{"formula": "AlMn3Zr2", "sg": "C2/m, No. 12", "xc": "DFT-r2SCAN", "minimum Mn–Mn interatomic distance [Å]": 2.59, "distance between the nearest manganese and aluminum atoms [Å]": 2.62, "distance between the nearest zirconium and manganese atoms [Å]": 3.02}
{"formula": "NiO4P", "sg": "Cmcm, No. 63", "xc": "r2SCAN+U", "distance between the nearest phosphorus and oxygen atoms [Å]": 1.54, "distance between the nearest nickel and oxygen atoms [Å]": 1.95}